{"compound": "a free-standing (-111) film of 6 cation layers cut from monoclinic (P21/c) Hf0.5Zr0.5O2", "system": "Hf and Zr in alternate planes, with 2 H2O taken up on each face, doped with 2 N for O and 1 O vacancy per 44 Å² cell, dopants in the second cation layer at the face with the higher vacuum level before doping", "method": "one-shot HSE06 on r2SCAN+rVV10 orbitals and geometries", "remark": "the same calculation in r2SCAN+rVV10 missed its lab check", "segregation energy from the film's middle (negative if favorable) [eV per N]": -0.026}